| formula | functional | remark | E<sub>m</sub>(F_Al–V_Al) along [1-10] [eV] | E<sub>m</sub>(F_Al–V_Al) along [11-2] [eV] | F interstitial migration barrier along [1-10] [eV] | F interstitial migration barrier along [11-2] [eV] |
|---|---|---|---|---|---|---|
| migration of F along a Σ3 [1-10](111) symmetric tilt grain boundary in fcc-Al | RPBE | the same calculation in r2SCAN missed its lab check | 0.85 | 0.85 | 0.37 | 0.37 |